DFT results

Se substituting for Cl (2-fold site) in H4CdCN2OCl2 in P-1 (1 in 8) was studied in HSE06+D3(BJ), where its calculated widest DOS gap near the Fermi level EF equals 2.933 eV, its calculated HOMO-LUMO energy gap ΔEHL equals 1.545 eV, its net spin magnetisation per cell equals 1 Bohr magnetons and its largest single-site spin moment (m_max) equals 0.530 Bohr magnetons.
Within DD-PBE0, neutral v_O in cubic Ba2 Ce1 O6 Pt1 in Fm-3m (40-atom supercell) is found to have a calculated widest DOS gap near the Fermi level EF of 2.669 eV and a calculated HOMO-LUMO energy gap ΔEHL of 2.669 eV.
triclinic Mg1 Pb2 Se4 Sn1 in P-1 was studied in HSEsol, where its calculated widest DOS gap near the Fermi level EF equals 0.675 eV and its calculated HOMO-LUMO energy gap ΔEHL equals 0.675 eV.
Ge_P in orthorhombic Na1 P2 S6 Sc1 in Fdd2 (12.5% Ge doping) was studied in GW (G0W0@r2SCAN), where its calculated widest DOS gap near the Fermi level EF equals 2.957 eV and its calculated HOMO-LUMO energy gap ΔEHL equals 1.150 eV.
monoclinic Al1 Ga5 In1 Sb7 in Cm (closely spaced impurity pair) was studied in HSE06, where its calculated widest DOS gap near the Fermi level EF equals 0.750 eV, its calculated HOMO-LUMO energy gap ΔEHL equals 0.750 eV and its pair interaction energy (negative = attractive) equals -0.019 eV.
Within DD-r2SCANH, rhombohedral Ca1 I1 P1 Sr1 in R3m is found to have a calculated widest DOS gap near the Fermi level EF of 2.810 eV and a calculated HOMO-LUMO energy gap ΔEHL of 2.810 eV.
Al_B in orthorhombic B1 Ga3 P4 in Amm2 (1 of 4 replaced) was studied in GW (G0W0@r2SCAN), where its calculated widest DOS gap near the Fermi level EF equals 1.836 eV and its calculated HOMO-LUMO energy gap ΔEHL equals 1.836 eV.
Neutral v_In in tetragonal Al3 In2 Sb5 in I-4m2 (30-atom supercell) was studied in HSE06, where its calculated widest DOS gap near the Fermi level EF equals 1.060 eV and its calculated HOMO-LUMO energy gap ΔEHL equals 0.000 eV.
Within HSE06, Hg substituting for In in In2Si2O7 in C2/m (1 in 6) is found to have a calculated widest DOS gap near the Fermi level EF of 2.959 eV, a calculated HOMO-LUMO energy gap ΔEHL of 1.244 eV, a net spin magnetisation per cell of 1 Bohr magnetons and a largest single-site spin moment (m_max) of 0.252 Bohr magnetons.
Within LDA, Cu_Ag in monoclinic Ag1 As2 in P21/c (1 of 8 replaced) is found to have a calculated widest DOS gap near the Fermi level EF of 0.230 eV and a calculated HOMO-LUMO energy gap ΔEHL of 0.230 eV.
Within HSE06, Ge-III is found to have a calculated widest DOS gap near the Fermi level EF of 0.938 eV and a calculated HOMO-LUMO energy gap ΔEHL of 0.938 eV.
Ga3Al5As6Sb2 in Cm was studied in HSE06, where its calculated widest DOS gap near the Fermi level EF equals 0.720 eV and its calculated HOMO-LUMO energy gap ΔEHL equals 0.720 eV.
Neutral v_Cs (next to 6 Bi, 2 Cs and 6 Rb) in rhombohedral Au1 Bi2 Cs3 Rb2 in R-3m (32-atom supercell) was studied in r2SCAN+D4, where its calculated widest DOS gap near the Fermi level EF equals 0.802 eV and its calculated HOMO-LUMO energy gap ΔEHL equals 0.000 eV.
Within MS2, neutral v_Zr in a sheet of S6 Ti1 Zr2 (27-atom supercell) is found to have a calculated widest DOS gap near the Fermi level EF of 1.231 eV and a calculated HOMO-LUMO energy gap ΔEHL of 1.231 eV.
K2LiAlH6 in Fm-3m was studied in HSE06, where its calculated widest DOS gap near the Fermi level EF equals 3.528 eV and its calculated HOMO-LUMO energy gap ΔEHL equals 3.528 eV.
Within DD-r2SCANH, Li substituting for Ga in zinc-blende GaN in F-43m (1 in 16) is found to have a calculated widest DOS gap near the Fermi level EF of 2.929 eV and a calculated HOMO-LUMO energy gap ΔEHL of 0.000 eV. Experimentally, undoped GaN (zincblende, F-43m) has a band gap of 3.3 eV (0 K).
rhombohedral Al1 Lu1 Mg1 O4 in R3m was studied in HISS, where its calculated widest DOS gap near the Fermi level EF equals 6.551 eV and its calculated HOMO-LUMO energy gap ΔEHL equals 6.551 eV.
Within HSE06, a neutral Cu interstitial in InAl7P5As3 in Cm (32-atom cell) is found to have a calculated widest DOS gap near the Fermi level EF of 1.791 eV and a calculated HOMO-LUMO energy gap ΔEHL of 0.000 eV.
Within BLYP, Au_Si in cubic N2 Si1 in Pa-3 (1 of 8 replaced) is found to have a calculated widest DOS gap near the Fermi level EF of 2.540 eV and a calculated HOMO-LUMO energy gap ΔEHL of 0.000 eV.
A neutral As vacancy in InAl2NAs2 in I-4m2 (30-atom cell) was studied in HSE06, where its calculated widest DOS gap near the Fermi level EF equals 0.538 eV, its calculated HOMO-LUMO energy gap ΔEHL equals 0.538 eV, its net spin magnetisation per cell equals 1 Bohr magnetons and its largest single-site spin moment (m_max) equals 0.048 Bohr magnetons.
tetragonal As2 Ga4 P1 Sb1 in P-42m was studied in r²SCAN, where its calculated widest DOS gap near the Fermi level EF equals 0.541 eV and its calculated HOMO-LUMO energy gap ΔEHL equals 0.541 eV.
Neutral v_O (4-fold site) in trigonal Ba1 Fe1 O8 S2 in P-3 (36-atom supercell) was studied in HSE06 (remark: doubtful), where its calculated widest DOS gap near the Fermi level EF equals 4.087 eV.
Within PBEsol, Mg2SiO4 in Fd-3m is found to have a calculated widest DOS gap near the Fermi level EF of 4.924 eV and a calculated HOMO-LUMO energy gap ΔEHL of 4.924 eV. Experimentally, Mg2SiO4 (forsterite, Pnma) has a band gap of 8.7 eV (300 K, normal-incidence specular reflectance).
Ca_Mg in monoclinic La2 Mg1 O6 Pt1 in P21/c (1 of 4 replaced) was studied in DD-RSH-CAM, where its calculated widest DOS gap near the Fermi level EF equals 5.027 eV and its calculated HOMO-LUMO energy gap ΔEHL equals 5.027 eV.